DFT results

With r2SCAN meta-GGA, we obtain for Ca5Ni4 [#12] an imaginary part of the interband dielectric function at 0.5 eV of 47, an imaginary part of the interband dielectric function at 0.75 eV of 30, an imaginary part of the interband dielectric function at 1 eV of 25, an imaginary part of the interband dielectric function at 1.25 eV of 22, an imaginary part of the interband dielectric function at 1.5 eV of 18 and an imaginary part of the interband dielectric function at 2 eV of 15.